Calculated properties

Compound & Space group & Method & Result \\
\hline
AgScSe2 & R3m, no. 160 & r²SCAN & band-gap shift per unit pressure -48.5 meV/GPa; computed derivative of the band gap with respect to ln V 3.00 eV; computed direct-gap volume deformation potential aV 2.07 eV; bulk modulus 61.9 GPa \\
La3Ni2Ge4 & C2/m, no. 12 & r²SCAN & 5d-projected electron count per La site in the occupied bands 2.1; centroid of the occupied La 5d PDOS (EF = 0) -2.22 eV; 4f-projected electron count per La site in the occupied bands 0.2; centroid of the occupied La 4f PDOS (EF = 0) -1.45 eV; 3d-projected electron count per Ni site in the occupied bands 8.9; centroid of the occupied Ni 3d PDOS (EF = 0) -1.65 eV \\
In3VF6 & Pnnm, no. 58 & r2SCAN+U & C44 17.5 GPa; C55 1.8 GPa; C66 16.7 GPa \\
TiNiGa & P-62m, no. 189 & r²SCAN & C11 259 GPa; C12 83.5 GPa; C13 160 GPa; C33 146 GPa; C44 107 GPa \\